{"compound": "Ag5NiSn2", "space_group": "Pmm2, No. 25", "method": "RPBE", "remark": "doubtful: it includes the strain energy of another functional's geometry", "ΔH_f [eV/atom]": 0.09}
{"compound": "Au2Cu2In3Sn", "space_group": "Pmm2, No. 25", "method": "r2SCAN", "ΔH_f [eV/atom]": -0.09}
{"compound": "ordered In2S1.5Te1.5", "space_group": "C2/m, No. 12", "method": "LDA", "remark": "doubtful: it includes the strain energy of another functional's geometry", "ΔH_f [eV/atom]": -0.45}
{"compound": "LuAl3O6", "space_group": "R3", "method": "PBE+D3", "remark": "doubtful: it includes the strain energy of another functional's geometry", "ΔH_f [eV/atom]": -3.12}